DFT results

With r2SCAN+rVV10, we obtain for Tl2Sb4Te (R-3m) a volumetric mass density of 7.55 g/cc, a cohesive energy per atom of 2.74 eV atom⁻¹ and a density of states at the Fermi energy of 0.082 per eV per atom. Calculations on TcMnF6 (P2/c) with r2SCAN yield a volumetric mass density of 4.09 g/cc, a ΔE vs. competing phases of 22 meV atom⁻¹ and a cohesive energy per atom of 4.49 eV atom⁻¹.